Within HSE06, Al2SeSTe in Cc is found to have a formation enthalpy of -0.95 eV/atom.
Within SCAN+rVV10, SnSiS$_2$Se$_2$ in C2 is found to have a formation enthalpy of -0.51 eV/atom.
Within AM05, Au$_2$CaP$_4$ in I4/mmm (remark: doubtful: it includes the strain energy of another functional's geometry) is found to have a formation enthalpy of -0.22 eV/atom.
V$_2$NbZrGe$_2$ in P4mm was studied in LDA, where its formation enthalpy equals -0.63 eV/atom.